Relaxed structures from a DFT study of Ta substituting for Co at the coincidence interface of Si-terminated CoSi2(111) with N-terminated WC-type TaN(0001)

They can include metastable forms and reference structures, such as a clean host or a free molecule. Learned potentials proposed many of the starting structures, and made any amorphous part.

A periodic cell (Co34N48Si70Ta37), relaxed in r2SCAN with the first 45 atoms held:
189
Lattice="9.3964 3.255 0 -7.5171 6.51 0 -0.7754 0.2275 25.0582" pbc="T T T"
Ta 1.243 6.477 20.294
Ta -1.62 7.061 20.345
Ta -4.402 7.584 20.32
Ta 0.317 9.251 20.282
Ta 0.34 1.654 20.4
Ta -2.516 2.176 20.389
Ta 5.021 3.206 20.403
Ta 2.19 3.766 20.399
Ta -0.641 4.386 20.411
Ta -3.502 4.877 20.402
Ta -6.312 5.417 20.385
Ta 4.037 5.917 20.4
N -1.221 1.073 21.616
N 5.325 4.849 21.649
N 1.466 8.096 21.562
N -2.223 3.815 21.657
N -5.101 4.271 21.656
N -0.349 6.086 21.668
N -5.903 7.038 21.727
N -1.121 8.677 21.718
N 3.455 2.626 21.77
N 0.604 3.313 21.799
N 2.375 5.402 21.755
N -3.159 6.54 21.75
Si 0.085 7.573 22.545
Si -4.241 7.507 22.83
Si 1.646 4.193 22.98
Si -0.588 0.895 23.198
Si -2.207 4.074 23.346
Si 5.314 4.475 23.313
Si 3.679 7.435 23.266
Co -2.213 6.383 23.612
Co -6.064 6.495 23.664
Co 6.92 2.899 23.793
Co 3.489 3.047 23.754
Co 1.75 6.306 23.801
Co -0.223 3.015 23.899
Co -4.011 3.235 24.411
Si -0.274 5.268 24.539
Si -4.089 5.486 24.519
Si 1.522 8.485 24.531
Si -2.158 1.924 24.7
Si 1.625 2.029 24.684
Si 3.479 5.184 24.723
Si -2.314 8.387 24.719
Si -1.355 6.009 0.982
Si 2.378 6.032 1.031
Si -5.19 6.051 0.992
Si 0.442 9.234 1.042
Si 0.514 2.76 1.105
Si 4.242 2.77 1.088
Si 6.133 5.904 1.452
Co -3.268 4.888 1.684
Co 0.504 4.947 1.778
Co 2.348 8.199 1.764
Co -1.345 1.614 1.894
Co 2.401 1.653 1.868
Co 4.216 4.902 1.915
Co -1.416 8.133 1.874
Si 0.541 0.565 2.641
Si -1.34 3.85 2.593
Si 2.343 3.823 2.634
Si -3.268 7.035 2.63
Si 0.501 7.089 2.628
Si 4.213 7.124 2.606
Si 6.138 3.759 2.665
Si -3.234 4.899 4.07
Si 0.55 4.916 4.114
Si 2.392 8.159 4.108
Si -1.316 1.623 4.183
Si 2.435 1.637 4.168
Si 4.286 4.891 4.188
Si -1.338 8.12 4.174
Co 0.569 0.538 4.939
Co -1.329 3.838 4.854
Co 2.419 3.818 4.925
Co 6.184 3.785 4.921
Co -3.207 7.029 4.927
Co 0.553 7.055 4.945
Co 4.269 7.091 4.885
Si -3.215 2.735 5.537
Si 0.553 2.725 5.644
Si 4.302 2.708 5.683
Si -5.083 5.972 5.721
Si -1.312 5.972 5.718
Si 2.42 5.971 5.727
Si 0.565 9.221 5.695
Si -1.228 3.78 7.122
Si 0.61 0.514 7.226
Si 6.236 3.702 7.191
Si 2.469 3.8 7.209
Si 0.592 7.029 7.248
Si 4.281 7.019 7.159
Si -3.154 7.088 7.205
Co -3.153 2.619 7.772
Co 0.597 2.706 7.942
Co 4.348 2.714 8.007
Co 0.61 9.197 8.008
Co 2.475 5.938 8.095
Co -5 5.963 8.083
Co -1.291 5.952 8.11
Si -3.153 4.732 8.284
Si -1.284 1.612 8.693
Si 2.475 1.687 8.764
Si 4.412 4.89 8.768
Si 2.463 8.125 8.808
Si -1.278 8.165 8.811
Si 0.616 4.853 8.877
Si -3.071 2.848 9.995
Si 0.551 2.668 10.143
Si 4.395 2.803 10.256
Si -5.191 6.174 10.316
Si 0.574 9.289 10.266
Co -3.23 5.129 10.375
Si 2.613 5.938 10.383
Si -1.145 6.079 10.375
Co -1.278 1.735 11.058
Co 2.453 1.918 11.089
Co 4.81 4.965 11.118
Co 2.407 8.175 11.086
Co -1.294 8.291 11.156
Si 4.504 7.258 11.542
Si -1.815 3.972 11.648
Si -3.199 7.031 11.588
Si 0.619 0.594 11.717
Ta 0.715 4.584 11.873
Si 0.447 7.25 11.995
Si 3.137 4.003 12.064
Si 6.502 3.795 12.266
N -1.402 1.106 13.101
N 5.317 4.81 13.144
N -5.01 4.286 13.239
N 2.46 5.278 13.233
N -0.242 6.024 13.213
N -3.18 6.572 13.247
N -6.105 7.098 13.247
N 1.496 8.065 13.162
N -1.281 8.755 13.159
N 3.366 2.763 13.272
N -2.253 3.836 13.295
N 0.543 3.253 13.351
Ta -3.494 4.919 14.532
Ta -6.308 5.402 14.491
Ta 4.041 5.938 14.529
Ta -1.594 7.09 14.517
Ta -4.465 7.609 14.526
Ta 0.296 9.221 14.53
Ta 0.222 1.648 14.567
Ta -2.555 2.204 14.558
Ta 4.952 3.24 14.573
Ta 2.116 3.768 14.648
Ta -0.676 4.384 14.588
Ta 1.264 6.487 14.595
N -1.304 1.096 16.03
N -2.234 3.816 16.03
N -5.05 4.333 15.998
N 5.287 4.88 16.032
N -0.341 5.986 16.033
N -3.17 6.528 15.999
N -6.005 7.051 16.005
N 1.542 8.137 16.003
N -1.284 8.68 16.013
N 3.402 2.702 16.052
N 0.566 3.259 16.078
N 2.487 5.411 16.057
Ta -6.293 5.422 17.44
Ta -1.602 7.055 17.441
Ta -4.423 7.587 17.445
Ta 0.284 9.228 17.432
Ta 0.275 1.628 17.473
Ta -2.542 2.178 17.473
Ta 4.982 3.254 17.47
Ta 2.16 3.791 17.496
Ta -0.668 4.346 17.487
Ta -3.485 4.883 17.46
Ta 4.047 5.963 17.468
Ta 1.227 6.508 17.451
N 1.547 8.137 18.846
N -1.268 1.106 18.884
N 3.433 2.705 18.904
N 0.599 3.267 18.925
N -2.227 3.812 18.922
N -5.053 4.332 18.907
N 5.303 4.869 18.918
N 2.489 5.405 18.893
N -0.35 5.978 18.877
N -3.166 6.499 18.88
N -5.986 7.044 18.892
N -1.275 8.677 18.869

A periodic cell (Co34N48Si70Ta37), relaxed in r2SCAN with the first 45 atoms held:
189
Lattice="9.3964 3.255 0 -7.5171 6.51 0 -0.7754 0.2275 25.0582" pbc="T T T"
Ta 1.243 6.477 20.294
Ta -1.62 7.061 20.345
Ta -4.402 7.584 20.32
Ta 0.317 9.251 20.282
Ta 0.34 1.654 20.4
Ta -2.516 2.176 20.389
Ta 5.021 3.206 20.403
Ta 2.19 3.766 20.399
Ta -0.641 4.386 20.411
Ta -3.502 4.877 20.402
Ta -6.312 5.417 20.385
Ta 4.037 5.917 20.4
N -1.221 1.073 21.616
N 5.325 4.849 21.649
N 1.466 8.096 21.562
N -2.223 3.815 21.657
N -5.101 4.271 21.656
N -0.349 6.086 21.668
N -5.903 7.038 21.727
N -1.121 8.677 21.718
N 3.455 2.626 21.77
N 0.604 3.313 21.799
N 2.375 5.402 21.755
N -3.159 6.54 21.75
Si 0.085 7.573 22.545
Si -4.241 7.507 22.83
Si 1.646 4.193 22.98
Si -0.588 0.895 23.198
Si -2.207 4.074 23.346
Si 5.314 4.475 23.313
Si 3.679 7.435 23.266
Co -2.213 6.383 23.612
Co -6.064 6.495 23.664
Co 6.92 2.899 23.793
Co 3.489 3.047 23.754
Co 1.75 6.306 23.801
Co -0.223 3.015 23.899
Co -4.011 3.235 24.411
Si -0.274 5.268 24.539
Si -4.089 5.486 24.519
Si 1.522 8.485 24.531
Si -2.158 1.924 24.7
Si 1.625 2.029 24.684
Si 3.479 5.184 24.723
Si -2.314 8.387 24.719
Si -5.245 6.033 0.981
Si -1.414 5.999 0.979
Si 2.306 6.009 1.028
Si 0.376 9.222 1.045
Si 0.441 2.743 1.105
Si 4.176 2.755 1.089
Si 6.014 5.882 1.444
Co -3.333 4.87 1.67
Co 2.284 8.182 1.749
Co 0.415 4.92 1.777
Co -1.446 1.606 1.886
Co 2.313 1.631 1.855
Co 4.115 4.873 1.926
Co -1.499 8.123 1.865
Si 0.433 0.544 2.624
Si -1.447 3.822 2.608
Si 2.24 3.794 2.638
Si -3.362 7.014 2.607
Si 0.414 7.074 2.578
Si 4.126 7.103 2.593
Si 6.033 3.743 2.683
Si -3.386 4.852 4.048
Si 2.245 1.597 4.147
Si 0.356 4.852 4.107
Si 2.256 8.131 4.088
Si -1.521 1.575 4.178
Si 4.099 4.843 4.195
Si -1.52 8.105 4.158
Co 0.363 0.511 4.928
Co -1.545 3.748 4.892
Co 2.211 3.753 4.925
Co -3.413 6.991 4.893
Co 0.392 7.028 4.857
Co 4.136 7.05 4.863
Co 5.977 3.767 4.96
Si -1.5 5.94 5.578
Si 2.259 5.944 5.635
Si 0.338 2.665 5.687
Si 4.102 2.658 5.668
Si -5.303 5.931 5.69
Si 5.961 5.923 5.72
Si 0.349 9.187 5.662
Si -3.447 7.017 7.143
Si 0.389 7.037 7.122
Si 4.061 7.013 7.122
Si 0.298 0.473 7.213
Si -1.583 3.655 7.15
Si 2.229 3.676 7.177
Si 5.923 3.738 7.232
Co -1.493 5.902 7.857
Co 4.053 2.603 7.998
Co 2.312 5.888 7.956
Co 0.302 9.15 7.972
Co 0.259 2.647 8.053
Co -5.358 5.881 8.062
Co 5.851 5.9 8.152
Si -3.384 4.873 8.318
Si 0.429 4.875 8.319
Si -1.572 8.062 8.718
Si -1.658 1.504 8.791
Si 2.168 1.527 8.792
Si 2.125 8.002 8.787
Si 3.982 4.681 8.915
Si -1.84 5.949 10.099
Si 0.218 2.211 10.227
Si 3.998 2.434 10.225
Si 1.951 5.679 10.238
Si 0.216 9.045 10.219
Co -0.176 4.503 10.344
Si -5.639 5.884 10.33
Co -3.692 4.637 10.413
Si 5.75 5.588 10.433
Co -1.616 1.368 11.14
Co -1.639 8.019 11.091
Co 2.166 1.479 11.194
Co 1.89 7.823 11.15
Si -1.951 3.697 11.557
Si -0.005 6.433 11.594
Si -3.551 6.619 11.597
Si 4.041 7.104 11.675
Si 1.19 3.598 11.771
Ta 3.59 4.353 11.99
Si 6.138 3.609 12.091
Si -7.464 6.581 12.242
N -1.217 1.049 13.136
N -6.053 7.119 13.145
N 1.622 8.245 13.148
N -0.268 6.021 13.244
N -1.267 8.743 13.172
N 3.443 2.776 13.331
N 0.619 3.306 13.344
N -2.158 3.808 13.255
N -5.013 4.315 13.294
N 5.351 4.778 13.263
N 2.518 5.441 13.334
N -3.175 6.508 13.255
Ta -2.479 2.167 14.544
Ta -3.439 4.88 14.537
Ta 1.282 6.555 14.525
Ta -1.575 7.08 14.51
Ta -4.416 7.618 14.517
Ta 0.312 9.22 14.537
Ta 0.307 1.675 14.576
Ta 4.994 3.233 14.638
Ta 2.197 3.817 14.628
Ta -0.628 4.386 14.557
Ta -6.238 5.437 14.552
Ta 4.103 5.947 14.594
N -1.256 1.101 16.028
N -2.194 3.8 16.018
N -5.01 4.336 16.03
N -0.311 5.994 16.002
N -3.145 6.518 15.998
N -5.961 7.07 16.024
N 1.575 8.154 16.011
N -1.253 8.675 16.03
N 3.437 2.713 16.073
N 0.618 3.277 16.059
N 5.334 4.878 16.067
N 2.522 5.438 16.062
Ta 1.247 6.517 17.438
Ta -1.579 7.053 17.437
Ta -4.397 7.592 17.449
Ta 0.31 9.232 17.437
Ta 0.304 1.64 17.473
Ta -2.51 2.182 17.474
Ta 5.007 3.256 17.49
Ta 2.184 3.803 17.494
Ta -0.64 4.352 17.471
Ta -3.456 4.883 17.464
Ta -6.269 5.43 17.454
Ta 4.072 5.969 17.49
N 1.56 8.138 18.848
N -1.249 1.109 18.887
N 3.442 2.709 18.907
N 0.613 3.273 18.923
N -2.208 3.814 18.921
N -5.038 4.336 18.915
N 5.32 4.872 18.924
N 2.497 5.411 18.897
N -0.336 5.979 18.871
N -3.153 6.5 18.882
N -5.972 7.049 18.896
N -1.26 8.674 18.873

A periodic cell (Co34N48Si70Ta37), relaxed in r2SCAN with the first 45 atoms held:
189
Lattice="9.3964 3.255 0 -7.5171 6.51 0 -0.7754 0.2275 25.0582" pbc="T T T"
Ta 1.243 6.477 20.294
Ta -1.62 7.061 20.345
Ta -4.402 7.584 20.32
Ta 0.317 9.251 20.282
Ta 0.34 1.654 20.4
Ta -2.516 2.176 20.389
Ta 5.021 3.206 20.403
Ta 2.19 3.766 20.399
Ta -0.641 4.386 20.411
Ta -3.502 4.877 20.402
Ta -6.312 5.417 20.385
Ta 4.037 5.917 20.4
N -1.221 1.073 21.616
N 5.325 4.849 21.649
N 1.466 8.096 21.562
N -2.223 3.815 21.657
N -5.101 4.271 21.656
N -0.349 6.086 21.668
N -5.903 7.038 21.727
N -1.121 8.677 21.718
N 3.455 2.626 21.77
N 0.604 3.313 21.799
N 2.375 5.402 21.755
N -3.159 6.54 21.75
Si 0.085 7.573 22.545
Si -4.241 7.507 22.83
Si 1.646 4.193 22.98
Si -0.588 0.895 23.198
Si -2.207 4.074 23.346
Si 5.314 4.475 23.313
Si 3.679 7.435 23.266
Co -2.213 6.383 23.612
Co -6.064 6.495 23.664
Co 6.92 2.899 23.793
Co 3.489 3.047 23.754
Co 1.75 6.306 23.801
Co -0.223 3.015 23.899
Co -4.011 3.235 24.411
Si -0.274 5.268 24.539
Si -4.089 5.486 24.519
Si 1.522 8.485 24.531
Si -2.158 1.924 24.7
Si 1.625 2.029 24.684
Si 3.479 5.184 24.723
Si -2.314 8.387 24.719
Si 7.892 2.768 1.046
Si -1.418 6.047 0.982
Si -5.244 6.085 0.983
Si 2.309 6.071 1.026
Si 0.437 2.805 1.099
Si 4.173 2.808 1.089
Si 6.003 5.962 1.454
Co -3.335 4.942 1.693
Co 0.417 4.986 1.771
Co 2.286 8.25 1.758
Co -1.457 1.676 1.879
Co 2.306 1.695 1.859
Co 4.112 4.938 1.93
Co -1.499 8.189 1.864
Si 0.424 0.626 2.633
Si -1.444 3.895 2.61
Si 2.236 3.868 2.639
Si -3.365 7.099 2.601
Si 0.418 7.147 2.563
Si 4.123 7.175 2.617
Si 6.03 3.822 2.685
Si -3.383 4.974 4.067
Si 0.366 4.983 4.094
Si 2.265 8.269 4.1
Si -1.525 1.708 4.173
Si 2.23 1.732 4.153
Si 4.097 4.986 4.203
Si -1.525 8.252 4.157
Co 0.392 7.177 4.829
Co 0.352 0.664 4.947
Co -1.521 3.874 4.889
Co 2.199 3.891 4.929
Co -3.417 7.144 4.88
Co 4.145 7.191 4.899
Co 5.977 3.914 4.968
Si -1.498 6.075 5.496
Si 2.249 6.093 5.616
Si 0.338 2.817 5.749
Si 4.091 2.823 5.672
Si -5.306 6.093 5.696
Si 5.985 6.078 5.738
Si 0.351 9.34 5.673
Si 0.38 7.238 7.099
Si -3.522 7.263 7.149
Si 0.277 0.703 7.25
Si -1.563 3.88 7.156
Si 2.195 3.901 7.191
Si 5.949 3.955 7.243
Si 4.079 7.197 7.17
Co -1.564 6.176 7.717
Co 2.252 6.109 7.906
Co 4.046 2.872 7.994
Co 0.289 9.334 7.996
Co -5.382 6.135 8.051
Co -3.45 2.87 8.162
Co 0.282 2.883 8.171
Si -3.404 5.115 8.324
Si 0.306 5.135 8.36
Si -1.614 8.239 8.709
Si 4.03 5.004 8.799
Si 2.147 8.221 8.782
Si -1.589 1.666 8.863
Si 2.194 1.768 8.909
Si -1.674 5.988 9.983
Si 4.114 2.88 10.209
Si 2.094 5.96 10.151
Si 0.19 9.116 10.244
Si -5.467 6.008 10.328
Si 0.244 2.49 10.435
Co -3.518 4.674 10.414
Si 5.859 5.697 10.412
Co 0.108 4.718 10.462
Co 1.963 7.987 11.129
Co -1.736 8.073 11.051
Co -1.62 1.407 11.206
Co 3.817 4.914 11.333
Si -1.764 3.763 11.543
Si -3.355 6.52 11.631
Si 0.026 6.663 11.612
Si 4.126 7.169 11.619
Ta 2.375 1.882 11.864
Si 5.95 3.635 12.011
Si 1.473 4.317 12.082
Si -7.483 6.599 12.276
N 1.617 8.237 13.143
N -1.304 8.73 13.115
N -1.18 1.049 13.172
N -2.118 3.802 13.236
N 5.281 4.735 13.195
N 2.449 5.291 13.186
N -0.271 6.05 13.223
N -6.034 7.049 13.227
N 0.729 3.247 13.274
N -5.022 4.289 13.276
N -3.146 6.425 13.32
N 3.435 2.627 13.37
Ta -2.495 2.148 14.499
Ta -0.6 4.357 14.541
Ta -3.442 4.822 14.546
Ta 4.068 5.897 14.519
Ta 1.281 6.528 14.515
Ta -1.567 7.058 14.522
Ta 0.295 9.205 14.52
Ta 0.309 1.653 14.607
Ta 4.974 3.198 14.601
Ta -6.252 5.39 14.572
Ta -4.403 7.53 14.613
Ta 2.216 3.76 14.659
N -1.265 1.084 16.015
N -2.185 3.774 16.008
N -5.018 4.297 16.018
N 5.323 4.863 16.022
N 2.512 5.413 16.034
N -0.309 5.969 16
N -3.134 6.476 16.026
N 1.565 8.13 16.009
N -1.258 8.66 16.021
N 3.44 2.676 16.086
N 0.619 3.257 16.067
N -5.975 7.036 16.061
Ta 1.247 6.499 17.433
Ta -1.575 7.036 17.442
Ta 0.306 9.216 17.431
Ta 0.3 1.624 17.483
Ta -2.514 2.164 17.459
Ta 5.009 3.241 17.48
Ta 2.186 3.785 17.498
Ta -0.64 4.334 17.468
Ta -3.456 4.857 17.466
Ta -6.273 5.404 17.462
Ta 4.069 5.948 17.467
Ta -4.397 7.569 17.476
N 1.554 8.127 18.847
N -1.255 1.101 18.884
N 3.446 2.702 18.911
N 0.613 3.265 18.924
N -2.208 3.801 18.918
N -5.038 4.32 18.912
N 5.318 4.863 18.916
N 2.498 5.403 18.892
N -0.335 5.968 18.87
N -3.149 6.484 18.888
N -5.976 7.036 18.904
N -1.26 8.666 18.871

A periodic cell (Co34N48Si70Ta37), relaxed in r2SCAN with the first 45 atoms held:
189
Lattice="9.3964 3.255 0 -7.5171 6.51 0 -0.7754 0.2275 25.0582" pbc="T T T"
Ta 1.243 6.477 20.294
Ta -1.62 7.061 20.345
Ta -4.402 7.584 20.32
Ta 0.317 9.251 20.282
Ta 0.34 1.654 20.4
Ta -2.516 2.176 20.389
Ta 5.021 3.206 20.403
Ta 2.19 3.766 20.399
Ta -0.641 4.386 20.411
Ta -3.502 4.877 20.402
Ta -6.312 5.417 20.385
Ta 4.037 5.917 20.4
N -1.221 1.073 21.616
N 5.325 4.849 21.649
N 1.466 8.096 21.562
N -2.223 3.815 21.657
N -5.101 4.271 21.656
N -0.349 6.086 21.668
N -5.903 7.038 21.727
N -1.121 8.677 21.718
N 3.455 2.626 21.77
N 0.604 3.313 21.799
N 2.375 5.402 21.755
N -3.159 6.54 21.75
Si 0.085 7.573 22.545
Si -4.241 7.507 22.83
Si 1.646 4.193 22.98
Si -0.588 0.895 23.198
Si -2.207 4.074 23.346
Si 5.314 4.475 23.313
Si 3.679 7.435 23.266
Co -2.213 6.383 23.612
Co -6.064 6.495 23.664
Co 6.92 2.899 23.793
Co 3.489 3.047 23.754
Co 1.75 6.306 23.801
Co -0.223 3.015 23.899
Co -4.011 3.235 24.411
Si -0.274 5.268 24.539
Si -4.089 5.486 24.519
Si 1.522 8.485 24.531
Si -2.158 1.924 24.7
Si 1.625 2.029 24.684
Si 3.479 5.184 24.723
Si -2.314 8.387 24.719
Si -5.23 6.04 0.979
Si -1.399 6.002 0.976
Si 2.321 6.016 1.023
Si 0.385 9.232 1.041
Si 0.454 2.745 1.104
Si 4.185 2.764 1.083
Si 6.03 5.892 1.447
Co -3.311 4.883 1.68
Co 2.297 8.193 1.74
Co 0.438 4.922 1.774
Co -1.437 1.611 1.891
Co 2.331 1.637 1.856
Co 4.125 4.883 1.924
Co -1.49 8.134 1.859
Si 0.427 7.082 2.539
Si 0.451 0.556 2.612
Si -1.422 3.829 2.611
Si -3.346 7.027 2.619
Si 4.148 7.12 2.57
Si 2.261 3.793 2.659
Si 6.042 3.752 2.691
Si 2.276 1.603 4.143
Si -3.339 4.869 4.062
Si 0.402 4.85 4.1
Si -1.51 8.119 4.147
Si 2.288 8.147 4.071
Si -1.506 1.589 4.182
Si 4.125 4.829 4.188
Co 0.403 7.041 4.797
Co 4.182 7.044 4.829
Co 0.39 0.535 4.908
Co -1.476 3.762 4.899
Co -3.38 7.026 4.913
Co 2.25 3.733 4.965
Co 5.984 3.763 4.978
Si 2.274 5.968 5.519
Si -5.262 5.941 5.637
Si -1.475 5.951 5.578
Si 0.388 9.189 5.608
Si 0.373 2.669 5.747
Si 6.031 5.941 5.686
Si 4.125 2.662 5.763
Si 0.36 7.04 7.061
Si 4.136 6.996 7.085
Si 0.348 0.528 7.194
Si -1.502 3.711 7.171
Si 2.238 3.651 7.236
Si 5.974 3.723 7.243
Si -3.45 7.044 7.198
Co 2.248 5.925 7.759
Co -5.344 5.874 7.939
Co -1.501 5.965 7.852
Co 0.357 9.17 7.879
Co 6.004 5.931 8.052
Co 0.347 2.647 8.187
Co 4.084 2.611 8.24
Si -3.377 4.901 8.391
Si 0.372 4.888 8.445
Si 4.088 4.855 8.542
Si 2.176 8.01 8.648
Si -1.57 1.499 8.802
Si -1.469 8.027 8.814
Si 2.197 1.432 8.894
Si 2.198 5.805 9.96
Si -1.526 5.504 10.126
Si 0.399 9.042 10.066
Si -5.492 5.544 10.215
Si 5.826 5.466 10.303
Si 0.267 2.131 10.43
Si 4.168 2.127 10.514
Co -3.507 4.408 10.465
Co 0.504 4.347 10.587
Co 3.797 4.384 10.685
Co 1.915 7.73 11.118
Co 2.099 1.023 11.207
Co 7.69 4.439 11.195
Si -3.436 6.371 11.548
Si -1.7 3.488 11.555
Ta -0.912 7.574 11.632
Si 4.066 6.825 11.652
Si 5.614 3.699 11.98
Si 2.056 3.101 12.077
Si 1.148 5.754 12.121
Si -7.429 6.565 12.227
N 1.616 8.25 13.128
N -1.183 1.015 13.153
N -2.099 3.774 13.216
N -5.027 4.266 13.229
N -0.248 6.095 13.171
N -3.145 6.499 13.235
N -6.004 7.05 13.172
N -1.346 8.771 13.205
N 3.332 2.776 13.314
N 0.734 3.261 13.303
N 5.327 4.809 13.297
N 2.405 5.455 13.308
Ta -2.486 2.159 14.519
Ta -0.599 4.365 14.531
Ta -3.429 4.848 14.497
Ta -6.234 5.412 14.543
Ta -1.58 7.068 14.547
Ta -4.41 7.586 14.525
Ta 0.292 9.23 14.538
Ta 0.309 1.659 14.566
Ta 4.949 3.245 14.615
Ta 4.062 5.948 14.555
Ta 1.25 6.593 14.629
Ta 2.179 3.844 14.672
N -1.263 1.096 16.02
N -2.187 3.795 15.996
N -5.008 4.325 16.012
N 5.319 4.88 16.042
N -0.327 5.981 16.028
N -3.146 6.503 15.992
N -5.959 7.06 16.023
N 1.57 8.173 16.035
N -1.272 8.683 16.029
N 3.422 2.707 16.07
N 0.611 3.272 16.066
N 2.502 5.455 16.076
Ta -1.586 7.052 17.45
Ta 0.302 9.236 17.44
Ta 0.3 1.636 17.472
Ta -2.516 2.179 17.463
Ta 4.999 3.257 17.485
Ta 2.179 3.801 17.504
Ta -0.646 4.346 17.471
Ta -3.457 4.875 17.451
Ta -6.267 5.428 17.455
Ta 4.069 5.968 17.481
Ta 1.24 6.52 17.464
Ta -4.4 7.587 17.451
N -1.253 1.111 18.885
N 3.441 2.706 18.909
N 0.61 3.271 18.924
N -2.211 3.811 18.917
N -5.038 4.333 18.911
N 5.318 4.872 18.92
N 2.498 5.412 18.9
N -0.343 5.975 18.877
N -3.156 6.494 18.881
N -5.974 7.048 18.897
N 1.558 8.144 18.853
N -1.265 8.677 18.874

A periodic cell (Co34N48Si70Ta37), relaxed in r2SCAN with the first 45 atoms held:
189
Lattice="9.3964 3.255 0 -7.5171 6.51 0 -0.7754 0.2275 25.0582" pbc="T T T"
Ta 1.243 6.477 20.294
Ta -1.62 7.061 20.345
Ta -4.402 7.584 20.32
Ta 0.317 9.251 20.282
Ta 0.34 1.654 20.4
Ta -2.516 2.176 20.389
Ta 5.021 3.206 20.403
Ta 2.19 3.766 20.399
Ta -0.641 4.386 20.411
Ta -3.502 4.877 20.402
Ta -6.312 5.417 20.385
Ta 4.037 5.917 20.4
N -1.221 1.073 21.616
N 5.325 4.849 21.649
N 1.466 8.096 21.562
N -2.223 3.815 21.657
N -5.101 4.271 21.656
N -0.349 6.086 21.668
N -5.903 7.038 21.727
N -1.121 8.677 21.718
N 3.455 2.626 21.77
N 0.604 3.313 21.799
N 2.375 5.402 21.755
N -3.159 6.54 21.75
Si 0.085 7.573 22.545
Si -4.241 7.507 22.83
Si 1.646 4.193 22.98
Si -0.588 0.895 23.198
Si -2.207 4.074 23.346
Si 5.314 4.475 23.313
Si 3.679 7.435 23.266
Co -2.213 6.383 23.612
Co -6.064 6.495 23.664
Co 6.92 2.899 23.793
Co 3.489 3.047 23.754
Co 1.75 6.306 23.801
Co -0.223 3.015 23.899
Co -4.011 3.235 24.411
Si -0.274 5.268 24.539
Si -4.089 5.486 24.519
Si 1.522 8.485 24.531
Si -2.158 1.924 24.7
Si 1.625 2.029 24.684
Si 3.479 5.184 24.723
Si -2.314 8.387 24.719
Si -5.215 6.03 0.99
Si -1.381 5.995 0.976
Si 2.344 6.012 1.029
Si 0.407 9.216 1.045
Si 0.48 2.737 1.107
Si 4.206 2.754 1.089
Si 6.078 5.875 1.447
Co -3.29 4.863 1.684
Co 0.462 4.922 1.772
Co 2.317 8.181 1.761
Co -1.392 1.594 1.898
Co 2.357 1.627 1.867
Co 4.164 4.879 1.921
Co -1.466 8.115 1.867
Si 0.49 0.54 2.649
Si -1.382 3.819 2.605
Si 2.293 3.794 2.64
Si -3.319 7.007 2.626
Si 0.451 7.069 2.59
Si 4.175 7.103 2.593
Si 6.084 3.735 2.673
Si -3.289 4.843 4.069
Si 0.462 4.857 4.104
Si 2.324 8.127 4.107
Si -1.42 1.561 4.191
Si 2.332 1.585 4.165
Si 4.191 4.832 4.193
Si -1.455 8.078 4.161
Co 2.313 3.748 4.929
Co 6.068 3.732 4.936
Co -1.397 3.753 4.884
Co -3.333 6.974 4.92
Co 0.45 7.02 4.874
Co 4.216 7.045 4.865
Co 0.467 0.506 4.961
Si -1.431 5.919 5.634
Si 2.337 5.949 5.608
Si 6.092 5.936 5.59
Si 4.188 2.63 5.71
Si 0.462 2.659 5.747
Si -5.196 5.907 5.746
Si 0.453 9.175 5.661
Si 0.481 0.47 7.244
Si 6.055 3.642 7.198
Si -1.421 3.685 7.164
Si 2.358 3.704 7.195
Si -3.366 6.96 7.218
Si 0.418 7.017 7.152
Si 4.256 6.981 7.157
Co 6.129 5.816 7.854
Co -1.506 5.861 7.935
Co 2.362 5.927 7.878
Co 0.444 9.154 7.957
Co 4.171 2.597 8.056
Co -5.208 5.848 8.126
Co 0.515 2.653 8.162
Si 0.444 4.893 8.428
Si -1.373 1.519 8.73
Si 4.21 4.797 8.676
Si -1.448 8.012 8.743
Si -3.344 4.672 8.788
Si 2.26 8.031 8.805
Si 2.393 1.473 8.923
Si 6.201 5.616 10.029
Si 2.284 5.817 10.099
Si -1.505 5.669 10.196
Si 0.329 9.188 10.167
Si 4.24 2.638 10.332
Si 0.547 2.232 10.365
Si -5.329 5.771 10.41
Co 0.529 4.477 10.56
Co 4.319 4.925 10.982
Co -1.357 7.939 11.031
Co -1.449 1.47 11.197
Co 1.889 7.891 11.15
Co 2.442 1.47 11.431
Ta -3.455 4.192 11.629
Si -3.206 6.805 11.585
Si 0.233 6.375 11.685
Si 6.053 3.633 11.94
Si 2.472 3.894 11.898
Si -0.691 3.48 12.085
Si 3.362 6.601 12.096
Si -7.45 6.593 12.243
N 3.254 2.78 13.136
N 5.313 4.804 13.118
N -6.047 7.094 13.147
N -1.274 8.77 13.089
N -1.205 1.066 13.154
N -2.113 3.829 13.187
N -4.988 4.264 13.193
N 2.51 5.469 13.223
N 1.616 8.247 13.15
N 0.518 3.291 13.337
N -0.279 6.027 13.296
N -3.149 6.497 13.266
Ta -2.518 2.157 14.516
Ta 4.937 3.239 14.505
Ta -1.591 7.096 14.507
Ta -4.46 7.613 14.487
Ta 0.282 9.23 14.517
Ta 0.282 1.664 14.601
Ta 2.129 3.829 14.595
Ta -0.646 4.411 14.634
Ta -3.451 4.877 14.57
Ta -6.242 5.426 14.552
Ta 4.098 5.922 14.6
Ta 1.259 6.559 14.57
N -1.282 1.101 16.02
N 3.401 2.714 16.003
N -2.216 3.801 16.038
N -5.016 4.332 16.031
N 5.316 4.864 16.019
N 2.499 5.435 16.043
N -0.328 6.007 16.028
N -3.16 6.52 15.986
N -5.968 7.061 16.016
N 1.563 8.16 16.01
N -1.286 8.693 15.99
N 0.595 3.276 16.067
Ta 1.239 6.52 17.448
Ta -1.593 7.063 17.438
Ta -4.407 7.596 17.437
Ta 0.293 9.234 17.427
Ta 0.292 1.637 17.479
Ta -2.526 2.176 17.469
Ta 4.99 3.254 17.451
Ta 2.174 3.8 17.482
Ta -0.653 4.352 17.495
Ta -3.467 4.883 17.475
Ta -6.278 5.429 17.456
Ta 4.061 5.963 17.483
N 1.552 8.141 18.846
N -1.26 1.108 18.884
N 3.438 2.71 18.895
N 0.611 3.271 18.924
N -2.217 3.81 18.924
N -5.045 4.332 18.913
N 5.312 4.866 18.914
N 2.492 5.408 18.892
N -0.344 5.985 18.874
N -3.16 6.504 18.879
N -5.976 7.049 18.893
N -1.272 8.682 18.863
